Simulation summary

[ωB97M-V/SMD//B3LYP-D4 with no outer waters] aqueous species SbCl3(OH)⁻, seesaw geometry, singlet state: Sb IAO atomic charge = 1.34 e, IAO charge per coordinated Cl (avg.) = -0.60 e, intrinsic atomic orbital (IAO) charge of the hydroxo ligand = -0.53 e, most positive H atomic charge (IAO) = 0.391 e
[r²SCAN] amorphous In-Ga-Zn oxide (In:Ga:Zn = 1:3:2), O atom (of a hydroxyl; neighbours Zn at 2.02 Å (which has 4 O), Ga at 2.14 Å (6 O), In at 2.28 Å (5 O); H at 0.972 Å; 0.97 Å from the defect) at interstitial H (charge +1; as a hydroxyl; nearest metals Zn at 2.4 Å, Zn at 2.5 Å, Ga at 2.6 Å, Zn at 2.7 Å and In at 2.7 Å) (remark: not checked against measurements; a learned potential made the glass; without the cell's charged background, about 0.2 eV higher per unit of positive charge; with the core hole its sign may differ): O 1s XPS binding energy shift (initial-state approximation) referenced to the mean of all O sites in the defect-free film = 0.89 eV, initial-state contribution to the O 1s binding energy shift, referenced to the same atom with no defect present = 1.42 eV
[HSE06] diamond cubic Si in Fd-3m, pair made of gold at a substitutional site and interstitial fluorine, charge -1, spin 1/2, about Cs symmetry, nucleus: Si with 3 Si at 2.32 to 2.36 Å and 1 Au at 2.43 Å, with the most spin (remark: sensitive to the k-mesh; the isotropic part lacks core polarization): isotropic part of the ²⁹Si hyperfine tensor = -201 MHz, ²⁹Si anisotropic HFCC A_aniso (A∥ = A_iso + 2A_aniso) = -33.0 MHz
[r²SCAN] h-BN-like AlN with 33.3% Sc substitution on the cation sublattice, layers constrained to be planar, epitaxially strained to the (0001) plane of the wurtzite phase at -3% biaxial strain, single Al32Sc16N48 SQS (remark: not checked against measurements): unit-cell parameter a = 3.166 Å, cell parameter c = 4.685 Å
[PBEsol ΔSCF on r2SCAN+rVV10 geometries] pristine CoSi2(111) terminated by a complete Si–Co–Si triple layer, Si atom (bonded to 2 N and 2 C) of intact adsorbed SiMe2(NMe2)2, θ = 0.91 nm⁻² (remark: not checked against measurements; the hole is probably overscreened in this small cell): core-level Si 2p3/2 binding-energy shift (relative to Si bonded to 2 N and 2 C in gaseous SiMe2(NMe2)2, after adding the adsorbate-free surface's work function) = 1.61 eV
[rev-vdW-DF2] Hdmap adsorbed on Si-terminated NiSi2(111), Hdmap: 1-dimethylamino-2-propanol (remark: this method missed its lab check on binding energies): Gibbs adsorption energy within the harmonic approximation at 200 °C and 10 Pa = 0.34 eV, Gibbs adsorption energy within the harmonic approximation at 300 °C and 10 Pa = 0.62 eV, Gibbs adsorption energy within the harmonic approximation at 400 °C and 10 Pa = 0.88 eV
[ωB97M-V without VV10//ωB97X-D3(BJ)] gaseous MoH(CO)3, name: tricarbonylhydridomolybdenum (remark: not checked against measurements): isotropic static electronic polarizability = 14.0 Å3
[r2SCAN+rVV10] layered hexagonal (held flat) AlN with Mg on 4.17% of the cation sites and O on 4.17% of the anion sites, stress-free, one quasi-random Al46Mg2N46O2 cell: Al effective coordination number = 4.7, mean bond distance of Al to its bonded neighbours = 1.943 Å, Mg effective coordination number = 4.9, mean bond distance of Mg to its bonded neighbours = 2.055 Å, N effective coordination number = 4.7, mean bond distance of N to its bonded neighbours = 1.945 Å
[r²SCAN] fcc Ag(111) with one adsorbed Ag atom per cell, in-plane cell area 117 Å² (remark: not checked against measurements): k∥-conserving fraction of electron reflection = 0.79, electron band-switching probability on reflection = 0.00
[HSE06] monoclinic (P21/c) HfO2 with Zn on 9.38% of the cation sites and compensating vacancies on 4.69% of the O sites, stress-free, one quasi-random Hf29Zn3O61 cell (remark: not checked against measurements): theoretical bandgap energy (counting any defect levels) = 5.20 eV
[r²SCAN] a-Ga-Zn-O (cation ratio Ga:Zn = 5:1), O atom (bonded to 3 Ga; 3.53 Å from the defect) at interstitial H (charge +1; as a hydroxyl; nearest metals Ga at 2.3 Å, Ga at 2.4 Å, Ga at 2.5 Å, Ga at 2.5 Å and Ga at 3.1 Å) (remark: not checked against measurements; a learned potential made the glass; without the cell's charged background, about 0.2 eV higher per unit of positive charge; with the core hole its sign may differ): O 1s XPS binding energy shift (initial-state approximation) referenced to the mean of all O sites in the defect-free film = 0.05 eV, initial-state contribution to the O 1s binding energy shift, referenced to the same atom with no defect present = 0.32 eV
[RPBE//rev-vdW-DF2] CH3CCH on the (110) surface of molybdenum (remark: the same calculation in rev-vdW-DF2 missed its lab check): binding energy to the surface (negative if bound) = -3.09 eV, formation energy (reference species: CH4(g), H2(g)) = 1.87 eV
[r2SCAN-D4//ωB97X-D3(BJ)] gaseous MoPhF5, name: pentafluoro(phenyl)molybdenum (remark: not checked against measurements): vertical ionization potential = 9.67 eV, adiabatic IP (cation undergoes rearrangement) = 8.41 eV, VEA = 2.74 eV, EA_adiab = 3.35 eV, anion VDE = 3.71 eV
[r²SCAN] Ta in Im-3m, vacancy-mediated migration of copper, occupying the Ta lattice site, associated with a missing Ta atom: Bader charge on Cu in the most stable configuration = -0.91 e, Cu magnetic moment in the lowest-energy configuration = 0.0 μ_B, ΔV_rel (ground state) = -13.6 Å3, shortest Cu-Ta distance in the lowest-energy state = 2.83 Å
[rev-vdW-DF2] sublimation 1/2 Al2(NEt2)2(tBu)2H2(s) → AlC8H20N(g), hypothetical P21/c molecular crystal with 2 formula units in the primitive cell, packing taken from the Ga analog (remark: this method missed its lab check on differences between like compounds; this functional's sublimation energies depend on the pseudopotentials): E_sub (no ZPE or thermal corrections) = 175.5 kJ/mol, subl. enthalpy (298 K, ΔE_static − 2RT approximation) = 170.5 kJ/mol
[optB88-vdW//rev-vdW-DF2] Ni2H in P-3m1 (remark: not checked against measurements): ΔH_f(298 K) from Ni(s) and H2(g, 1 bar), harmonic approximation = 0.019 eV atom⁻¹